First-principles data

formula, space group, case, theory, density of states within about 0.2 eV of the Fermi level [states/eV per atom]
trigonal AlAsGaN, P3m1, +1.6% (0001) biaxial strain, RPBE, 0.094